Computed values

DFT (r2SCAN) run on Si at the Σ9 (111)/(-1-15)[1-10] asymmetric tilt grain boundary in fcc Cu, one solute atom per 1.00 nm² (remark: this method missed its lab check) finished: segregation energy at the most stable site, relative to a substitutional site in bulk Cu (negative = favorable segregation) = -0.22 eV
r2SCAN+rVV10 run on Hf at the coincidence interface of Cu(111) with two sheets of graphene, Cu-site substitution (most compressed site), one solute atom every 0.66 nm², 12:13 lattice match of surface cells, rotated 16.1°, graphene under -1.5% and -1.5% strain (remark: not checked against measurements; an idealized interface, with no sites tried inside the graphene) finished: energy of the segregated solute minus that of the solute on a substitutional site in bulk Cu = -0.06 eV